Simulation summary

* hexagonal niobium platinum germanide (NbPtGe) in P-6m2, #187, (11-20) slab, 10.8 Å film: HSE06 WF 4.62 eV
* GeSi5 in P21/m, (010) surface, 3.9 Å film, hydrogen-capped: SevenNet-0 (machine-learned potential) surface energy referenced to the bulk and molecular H<sub>2</sub> 0.001 J/m2
* hexagonal Ca<sub>3</sub>As<sub>2</sub>P in P-62m, #189, La replacing Ca (site 2 of 2), 1 in 18: PBEsol density of states within about 0.4 eV of the Fermi energy 0.147 states/eV per atom
* monoclinic GeSi<sub>2</sub>N<sub>4</sub> in P2<sub>1</sub>/m, #11, Sn replacing Si (site 1 of 2), 1 in 8: evGW@r2SCAN theoretical largest gap near E<sub>F</sub> 5.493 eV, theoretical energy separation between the highest filled and lowest empty states 5.493 eV
* tetragonal silver zinc telluride (AgZnTe<sub>2</sub>) in I-42d, #122, (110) slab, 6.6 Å film: r2SCAN density of states within about 0.2 eV of the Fermi energy 1.048 states/eV per atom
* monoclinic sodium lithium zirconium oxide (Na<sub>2</sub>Li<sub>2</sub>ZrO<sub>4</sub>) in C2/m, #12, neutral Li vacancy, 27-atom cell: r2SCAN net spin magnetic moment per cell 1 μ_B, largest single-site spin moment (m<sub>max</sub>) 0.192 μ_B
* rhombohedral InAl<sub>4</sub>As<sub>4</sub>Sb in R3m, #160: HSE06 atomic volume 25.2 Å³/atom
* (10-10)-oriented hexagonal intermetallic LuAuIn surface in P-62m, #189, 13.3 Å film: HSE06 (remark: doubtful) density of states within about 0.2 eV of the Fermi energy 0.349 states/eV per atom